Computed values

DFT-PBE gives Cs2Pd3Se4 in Fmmm a density of 5.36 g cm⁻³, a formation energy ΔEcp relative to the most competing phases of -84 meV atom⁻¹ and a cohesion energy of 3.32 eV atom⁻¹.
DFT-r2SCAN predicts that Pb3WO6 in R3m (no spin) has a density of 8.55 g cm⁻³ and a cohesion energy of 5.01 eV atom⁻¹.
r2SCAN+rVV10 predicts that CsPb2InSe4 in Cmcm has a density of 6.26 g cm⁻³ and a cohesion energy of 3.38 eV atom⁻¹.
r2SCAN+rVV10 gives MnHfN2 in P3m1 a density of 8.93 g cm⁻³ and a cohesion energy of 6.33 eV atom⁻¹.
DFT-r2SCAN gives LiFePdF6 in P-31c a density of 4.52 g cm⁻³, a formation energy ΔEcp relative to the most competing phases of -15 meV atom⁻¹ and a cohesion energy of 4.09 eV atom⁻¹.
r2SCAN+rVV10 predicts that dipotassium tetrabromozincate in P21/m has a density of 3.44 g cm⁻³ and a cohesion energy of 2.95 eV atom⁻¹.
DFT-PBE gives gamma-manganese monoselenide a density of 4.53 g cm⁻³, a formation energy ΔEcp relative to the most competing phases of 5 meV atom⁻¹ and a cohesion energy of 3.70 eV atom⁻¹. Experimentally, MnSe (Fm-3m) has a cohesive energy of 680 kJ/mol (heats of formation). Experimentally, MnSe (α, NaCl type, Fm-3m) has a density of 5.456 g/cm³ (X-ray lattice constant).
r2SCAN+rVV10 predicts that Cs2Fe5O8 in P3m1 has a density of 5.14 g cm⁻³, a formation energy ΔEcp relative to the most competing phases of 114 meV atom⁻¹ and a cohesion energy of 4.90 eV atom⁻¹.
DFT-PBE predicts that Lu3Pt in Pm-3m has a density of 12.80 g cm⁻³, a formation energy ΔEcp relative to the most competing phases of 310 meV atom⁻¹, a cohesion energy of 4.93 eV atom⁻¹ and a density of states at the Fermi level of 1.39 per eV per atom.
DFT-r2SCAN gives GaAlO3 in R3c a density of 5.32 g cm⁻³, a formation energy ΔEcp relative to the most competing phases of 14 meV atom⁻¹ and a cohesion energy of 5.67 eV atom⁻¹.
DFT-r2SCAN predicts that EuGaAl in P63/mmc has a density of 5.70 g cm⁻³, a formation energy ΔEcp relative to the most competing phases of 32 meV atom⁻¹, a cohesion energy of 3.38 eV atom⁻¹ and a density of states at the Fermi level of 0.85 per eV per atom.
DFT-r2SCAN predicts that Eu3Lu3O2N4 in P4/mmm has a density of 10.10 g cm⁻³, a cohesion energy of 5.90 eV atom⁻¹ and a density of states at the Fermi level of 0.68 per eV per atom.
r2SCAN+rVV10 predicts that BeNiS2 in P42/mmc has a density of 3.67 g cm⁻³ and a cohesion energy of 4.52 eV atom⁻¹.
DFT-r2SCAN predicts that KCuMnTe2 in I-4m2 has a density of 4.95 g cm⁻³, a formation energy ΔEcp relative to the most competing phases of -8 meV atom⁻¹ and a cohesion energy of 3.23 eV atom⁻¹.
r2SCAN+rVV10 gives Cs6Ni2O7 in P-1 a density of 5.12 g cm⁻³, a formation energy ΔEcp relative to the most competing phases of 25 meV atom⁻¹ and a cohesion energy of 3.61 eV atom⁻¹.
r2SCAN+rVV10 gives CsFeTe2 in C2/m a density of 5.07 g cm⁻³, a formation energy ΔEcp relative to the most competing phases of -11 meV atom⁻¹ and a cohesion energy of 3.35 eV atom⁻¹.
r2SCAN+rVV10 predicts that AgPdBr5 in P-1 has a density of 5.46 g cm⁻³, a formation energy ΔEcp relative to the most competing phases of 14 meV atom⁻¹ and a cohesion energy of 2.47 eV atom⁻¹.
DFT-r2SCAN predicts that scheelite-type calcium chromate(VI) has a density of 3.51 g cm⁻³, a formation energy ΔEcp relative to the most competing phases of 27 meV atom⁻¹ and a cohesion energy of 5.32 eV atom⁻¹. Measurements on CaCrO4 (chromatite, I41/amd) find a density of 3.14 g/cm³.
DFT-r2SCAN predicts that Lu2CdO4 in Fd-3m has a density of 8.54 g cm⁻³, a formation energy ΔEcp relative to the most competing phases of 52 meV atom⁻¹ and a cohesion energy of 6.08 eV atom⁻¹.
DFT-r2SCAN predicts that KB2PO6 in P21 has a density of 2.49 g cm⁻³, a formation energy ΔEcp relative to the most competing phases of 8 meV atom⁻¹ and a cohesion energy of 5.88 eV atom⁻¹.
r2SCAN+U gives MoTcF7 in Cmmm a density of 4.25 g cm⁻³ and a formation energy ΔEcp relative to the most competing phases of 45 meV atom⁻¹.
DFT-r2SCAN gives Gd2Fe2SiC in Immm a density of 7.32 g cm⁻³, a formation energy ΔEcp relative to the most competing phases of 63 meV atom⁻¹, a cohesion energy of 5.29 eV atom⁻¹ and a density of states at the Fermi level of 0.59 per eV per atom.
DFT-PBE predicts that Ca2Cu2In in P4/mbm has a density of 4.67 g cm⁻³, a formation energy ΔEcp relative to the most competing phases of 37 meV atom⁻¹, a cohesion energy of 2.88 eV atom⁻¹ and a density of states at the Fermi level of 0.58 per eV per atom.
DFT-r2SCAN predicts that Sr2ScO3Cl in P4/nmm has a density of 4.29 g cm⁻³, a formation energy ΔEcp relative to the most competing phases of -27 meV atom⁻¹ and a cohesion energy of 5.82 eV atom⁻¹.
r2SCAN+rVV10 predicts that Ti2N2BrCl in Pc has a density of 3.00 g cm⁻³, a formation energy ΔEcp relative to the most competing phases of 163 meV atom⁻¹ and a cohesion energy of 5.30 eV atom⁻¹.
DFT-r2SCAN gives Ta2NiBe3 in P63/mmc a density of 10.60 g cm⁻³, a cohesion energy of 5.60 eV atom⁻¹ and a density of states at the Fermi level of 0.487 per eV per atom.
DFT-PBE gives LaAlSi2 in P-3m1 a density of 4.24 g cm⁻³, a formation energy ΔEcp relative to the most competing phases of -6 meV atom⁻¹, a cohesion energy of 4.71 eV atom⁻¹ and a density of states at the Fermi level of 0.31 per eV per atom.
DFT-r2SCAN gives La2MgIrO6 in P21/c a density of 7.89 g cm⁻³, a formation energy ΔEcp relative to the most competing phases of -21 meV atom⁻¹ and a cohesion energy of 6.15 eV atom⁻¹.
DFT-PBE predicts that RbLiH2 in P4/nmm has a density of 2.34 g cm⁻³, a formation energy ΔEcp relative to the most competing phases of 33 meV atom⁻¹ and a cohesion energy of 1.98 eV atom⁻¹.
r2SCAN+rVV10 gives PrB3O6 in C2/c a density of 4.38 g cm⁻³ and a formation energy ΔEcp relative to the most competing phases of 10 meV atom⁻¹.
DFT-PBE gives antifluorite dirubidium selenide a density of 3.10 g cm⁻³, a formation energy ΔEcp relative to the most competing phases of -175 meV atom⁻¹ and a cohesion energy of 2.45 eV atom⁻¹. Measurements on it find a density of 3.22 g/cm³ (cubic, 298 K) and a cohesive energy of 2.78 eV per atom (heats of formation).
r2SCAN+rVV10 predicts that LiPtAuZn in I4/mmm has a density of 13.62 g cm⁻³, a formation energy ΔEcp relative to the most competing phases of 32 meV atom⁻¹, a cohesion energy of 3.84 eV atom⁻¹ and a density of states at the Fermi level of 0.23 per eV per atom.